{"compound": "intermetallic TaPd2", "system": "(001)-oriented film, about 12 Å thick, with Ni for the outermost Pd", "method": "TM", "vacuum work function [eV]": 5.22}
{"compound": "Sc3Ru3Ge2Si", "space_group": "P-62m, No. 189", "system": "(10-10) slab, 17.9 Å film", "method": "WC", "vacuum work function [eV]": 3.70}
{"compound": "Ti4C2O", "space_group": "C2/m, No. 12", "system": "(001) slab, 13.9 Å film", "method": "r2SCAN", "vacuum work function [eV]": 4.52}
{"compound": "barium zinc silicide BaZn2Si2", "space_group": "I4/mmm, No. 139", "system": "(100) slab, 4.4 Å film", "method": "HISS+SOC", "vacuum work function [eV]": 2.89}